First-principles data

Q: What does r2SCAN+rVV10 give for the etch step (*N)SiF3 + HF(g) + H2O(g) → *NH + H2O(g) + SiF4(g) (HF breaking the last Si-N back bond, with H2O as the proton's relay; once the site has reacted with 2 HF) on β-Si3N4(0001) surface with 6.0 F atoms and 6.0 NH groups per nm² (1.50 nm² supercell)?
A: The new N-H bond length in the product is 1.01 Å.